Computed values

Y₃Rh₂In [P4/mmm] was studied in DFT (PBEsol), where its B0 equals 92 GPa.
CuGaSn [F-43m] was studied in PET-OMAD-S (machine-learned potential), where its B0 equals 73 GPa.
Lu₄SnC₂Sb [P6̄m2] was studied in HSE06 hybrid DFT, where its B0 equals 94 GPa.
Within PET-MAD-S 1.6 (machine-learned potential), Pd₂Cd₅Au [Cmmm] is found to have a B0 of 97 GPa.
Ru2IrSi3 [P4/mmm] was studied in PET-OMat-S (machine-learned potential), where its B0 equals 242 GPa.
ordered Mg₀.₅Cd₀.₂₅Zn₀.₂₅Te [I4̄2m] was studied in HSE06 hybrid DFT, where its B0 equals 40 GPa.
Within MACE-MPA-0 (machine-learned potential), WAs2 [P-6m2] is found to have a B0 of 119 GPa.
LaSc2NC2 [P-3m1] was studied in HSE06 hybrid DFT, where its B0 equals 139 GPa.